Calculated properties

| crystal | space group | system | theory | remark | result |
|---|---|---|---|---|---|
| (110) cubic Cs$_2$AgGaCl$_6$ surface | No. 225 | film thickness 14.3 Å | LDA | - | electron affinity (EA) 5.41 eV |
| (101) tetragonal BaY$_2$O$_2$ surface | No. 139 | film thickness 7.7 Å | HSE | - | density of electronic states g(E) within roughly 0.2 eV on either side of the Fermi level 0.311 states/eV per atom |
| Zr2S3Se | Pmn21 | sheet, 4 layers | rVV10 | doubtful | electron affinity (EA) 5.55 eV |
| Ta2WAl | P4/mmm | Ge substituting for Al, 1 in 8 | r²SCAN | - | a 3.342 angstrom; c lattice constant 6.000 angstrom; ⟨d⟩ from the doped site to its 14 NNs 2.989 angstrom; relative change in volume per atom -0.163 % |